At the r²SCAN level, IrNb₆W (Amm2, no. 38) shows an electrons per atom (filled shells, Nb 4d) of 4.2, a band centre from the Fermi level (filled shells, Nb 4d) of -2.05 eV, an electrons per atom (filled shells, W 5d) of 4.9, a band centre from the Fermi level (filled shells, W 5d) of -2.07 eV, an electrons per atom (filled shells, Ir 5d) of 7.8 and a band centre from the Fermi level (filled shells, Ir 5d) of -3.57 eV. According to r²SCAN, Ba2Pt6GaSn (C2/m) has an electrons per atom (filled shells, Ba 5p) of 6.0, a band centre from the Fermi level (filled shells, Ba 5p) of -13.19 eV, an electrons per atom (filled shells, Pt 5d) of 9.2, a band centre from the Fermi level (filled shells, Pt 5d) of -2.89 eV, an electrons per atom (filled shells, Ga 4s) of 1.3 and a band centre from the Fermi level (filled shells, Ga 4s) of -6.98 eV. At the r²SCAN+rVV10 level, Se₃Te₂Tl₂ (C2/m, no. 12) shows an electrons per atom (filled shells, Tl 6s) of 1.9, a band centre from the Fermi level (filled shells, Tl 6s) of -4.94 eV, an electrons per atom (filled shells, Tl 6p) of 1.0, an electrons per atom (filled shells, Te 5s) of 1.9, a band centre from the Fermi level (filled shells, Te 5s) of -11.28 eV and an electrons per atom (filled shells, Te 5p) of 3.8. According to r²SCAN, AgAu6 (P4/mmm) has an electrons per atom (filled shells, Ag 4d) of 9.9, a band centre from the Fermi level (filled shells, Ag 4d) of -4.63 eV, an electrons per atom (filled shells, Au 5d) of 9.8 and a band centre from the Fermi level (filled shells, Au 5d) of -4.09 eV. According to r²SCAN, IrLa₈Sn₂ (C2/m, no. 12) has an electrons per atom (filled shells, La 5d) of 2.2, a band centre from the Fermi level (filled shells, La 5d) of -1.47 eV, an electrons per atom (filled shells, La 4f) of 0.1, a band centre from the Fermi level (filled shells, La 4f) of -1.29 eV, an electrons per atom (filled shells, Ir 5d) of 7.9 and a band centre from the Fermi level (filled shells, Ir 5d) of -2.88 eV. According to r²SCAN, CaCuGe₃Sr (Fmmm, no. 69) has an electrons per atom (filled shells, Cu 3d) of 9.8, a band centre from the Fermi level (filled shells, Cu 3d) of -3.36 eV, an electrons per atom (filled shells, Ge 4s) of 1.5, a band centre from the Fermi level (filled shells, Ge 4s) of -8.90 eV, an electrons per atom (filled shells, Ge 4p) of 3.4 and a band centre from the Fermi level (filled shells, Ge 4p) of -2.81 eV. According to r²SCAN, AcOs2Si2 (I4/mmm) has an electrons per atom (filled shells, Si 3p) of 2.7 and a band centre from the Fermi level (filled shells, Si 3p) of -3.74 eV. At the r²SCAN+U level, TiAsO4 (Cm) shows an electrons per atom (filled shells, Ti 3d) of 1.9, a band centre from the valence band top (filled shells, Ti 3d) of -3.21 eV, an electrons per atom (filled shells, As 4s) of 0.9, a band centre from the valence band top (filled shells, As 4s) of -7.16 eV, an electrons per atom (filled shells, As 4p) of 1.4 and a band centre from the valence band top (filled shells, As 4p) of -4.07 eV. According to r²SCAN, Au₂Ba₈IrPt (P2/m, no. 10) has an electrons per atom (filled shells, Ba 5p) of 6.0, a band centre from the Fermi level (filled shells, Ba 5p) of -14.28 eV, an electrons per atom (filled shells, Ir 5d) of 8.9, a band centre from the Fermi level (filled shells, Ir 5d) of -1.86 eV, an electrons per atom (filled shells, Pt 5d) of 9.5 and a band centre from the Fermi level (filled shells, Pt 5d) of -2.95 eV. At the r²SCAN level, CsGe3TaO9 (P-6c2) shows an electrons per atom (filled shells, Cs 5p) of 6.0, a band centre from the valence band top (filled shells, Cs 5p) of -5.45 eV, an electrons per atom (filled shells, Ge 4s) of 0.5, a band centre from the valence band top (filled shells, Ge 4s) of -7.46 eV, an electrons per atom (filled shells, Ge 4p) of 0.9 and a band centre from the valence band top (filled shells, Ge 4p) of -4.14 eV. At the r²SCAN level, Ca₂InOSc (P4/mmm, no. 123) shows an electrons per atom (filled shells, Sc 3d) of 1.7, a band centre from the Fermi level (filled shells, Sc 3d) of -1.98 eV, an electrons per atom (filled shells, In 5s) of 1.4, a band centre from the Fermi level (filled shells, In 5s) of -5.54 eV, an electrons per atom (filled shells, In 5p) of 3.5 and a band centre from the Fermi level (filled shells, In 5p) of -1.38 eV. According to r²SCAN, Cu₃SSe₂TaTe (Cm, no. 8) has an electrons per atom (filled shells, Cu 3d) of 9.7, a band centre from the valence band top (filled shells, Cu 3d) of -2.31 eV, an electrons per atom (filled shells, Ta 5d) of 4.0, a band centre from the valence band top (filled shells, Ta 5d) of -3.33 eV, an electrons per atom (filled shells, Te 5s) of 1.8 and a band centre from the valence band top (filled shells, Te 5s) of -11.27 eV. At the r²SCAN+rVV10 level, Br₅ClRb₂Re (I4mm, no. 107) shows an electrons per atom (filled shells, Rb 4p) of 6.0, a band centre from the valence band top (filled shells, Rb 4p) of -9.93 eV, an electrons per atom (filled shells, Re 5d) of 5.1, a band centre from the valence band top (filled shells, Re 5d) of -2.89 eV, an electrons per atom (filled shells, Br 4p) of 5.4 and a band centre from the valence band top (filled shells, Br 4p) of -2.29 eV. According to r²SCAN, Mg₃Sn₆Y (P2₁/m, no. 11) has an electrons per atom (filled shells, Y 4d) of 2.2, a band centre from the Fermi level (filled shells, Y 4d) of -2.19 eV, an electrons per atom (filled shells, Sn 5s) of 1.6, a band centre from the Fermi level (filled shells, Sn 5s) of -7.24 eV, an electrons per atom (filled shells, Sn 5p) of 3.0 and a band centre from the Fermi level (filled shells, Sn 5p) of -2.87 eV. At the r²SCAN level, Pd6PtBi (P4/mmm) shows an electrons per atom (filled shells, Bi 6p) of 2.9 and a band centre from the Fermi level (filled shells, Bi 6p) of -4.58 eV. According to r²SCAN+rVV10, KS₄SbSi (P2₁/c, no. 14) has an electrons per atom (filled shells, K 3p) of 6.0, a band centre from the valence band top (filled shells, K 3p) of -13.00 eV, an electrons per atom (filled shells, Sb 5s) of 1.9, a band centre from the valence band top (filled shells, Sb 5s) of -7.65 eV, an electrons per atom (filled shells, Sb 5p) of 2.3 and an electrons per atom (filled shells, Si 3p) of 2.2. According to r²SCAN, Cu₆Ga₆Hf (Immm, no. 71) has an electrons per atom (filled shells, Ga 4p) of 2.4 and a band centre from the Fermi level (filled shells, Ga 4p) of -4.05 eV. At the r²SCAN level, AlCo₆Y₁₂ (Im-3, no. 204) shows an electrons per atom (filled shells, Y 4d) of 2.1, a band centre from the Fermi level (filled shells, Y 4d) of -1.44 eV, an electrons per atom (filled shells, Co 3d) of 7.9, a band centre from the Fermi level (filled shells, Co 3d) of -1.80 eV, an electrons per atom (filled shells, Al 3p) of 2.7 and a band centre from the Fermi level (filled shells, Al 3p) of -1.29 eV. At the r²SCAN level, InNi₂Zr₂ (P4/mbm, no. 127) shows an electrons per atom (filled shells, Zr 4d) of 3.1, a band centre from the Fermi level (filled shells, Zr 4d) of -2.33 eV, an electrons per atom (filled shells, Ni 3d) of 8.8, a band centre from the Fermi level (filled shells, Ni 3d) of -2.21 eV, an electrons per atom (filled shells, In 5s) of 1.1 and a band centre from the Fermi level (filled shells, In 5s) of -6.35 eV. According to r²SCAN, CoMnPtZn (F-43m, no. 216) has an electrons per atom (filled shells, Zn 3d) of 10 and a band centre from the Fermi level (filled shells, Zn 3d) of -7.37 eV. According to r²SCAN, CoZnGa (Pmmm) has an electrons per atom (filled shells, Ga 4p) of 2.5 and a band centre from the Fermi level (filled shells, Ga 4p) of -3.57 eV. According to r²SCAN, InPd₄Sb₃Sr₂ (P-4m2, no. 115) has an electrons per atom (filled shells, Pd 4d) of 9.4, a band centre from the Fermi level (filled shells, Pd 4d) of -3.26 eV, an electrons per atom (filled shells, In 5s) of 1.3, a band centre from the Fermi level (filled shells, In 5s) of -5.67 eV, an electrons per atom (filled shells, In 5p) of 2.2 and a band centre from the Fermi level (filled shells, In 5p) of -2.91 eV. At the r²SCAN level, Cu₂GaNi₆ (P4₂/mnm, no. 136) shows an electrons per atom (filled shells, Ni 3d) of 8.9, a band centre from the Fermi level (filled shells, Ni 3d) of -1.85 eV, an electrons per atom (filled shells, Cu 3d) of 9.7, a band centre from the Fermi level (filled shells, Cu 3d) of -3.17 eV, an electrons per atom (filled shells, Ga 4s) of 1.3 and a band centre from the Fermi level (filled shells, Ga 4s) of -7.65 eV. According to r²SCAN, CoIrNb (P6₃/mmc, no. 194) has an electrons per atom (filled shells, Nb 4d) of 4.3, a band centre from the Fermi level (filled shells, Nb 4d) of -3.54 eV, an electrons per atom (filled shells, Co 3d) of 7.8, a band centre from the Fermi level (filled shells, Co 3d) of -2.49 eV, an electrons per atom (filled shells, Ir 5d) of 7.9 and a band centre from the Fermi level (filled shells, Ir 5d) of -3.87 eV.